Computed values

Crystal; Space group; lab value; Functional; Bulk elastic modulus [GPa]
TaMo2; P-3m1; -; EAM (force field); 245
Pd; Fm-3m; bulk modulus 180 GPa (fcc); PBE; 168